Simulation summary

sapphire (aluminum(III) oxide), Ga atom occupying an Al lattice site, q = 0 by DFT-r2SCAN (remark: such values missed their lab check, which had only other elements) -> ΔEB(Al 2p) w.r.t. perfect bulk (initial-state approx., 1 atom, 2.7 Å from defect center) -0.01 eV, initial-state Al 2p BE shift vs. the perfect crystal (avg. of 3 atoms, 2.8 Å from defect center) 0.02 eV, initial-state Al 2p BE shift vs. the perfect crystal (avg. of 2 atoms, 3.2 Å from defect center) -0.01 eV, ΔEB(Al 2p) w.r.t. perfect bulk (initial-state approx., 1 atom, 3.5 Å from defect center) -0.03 eV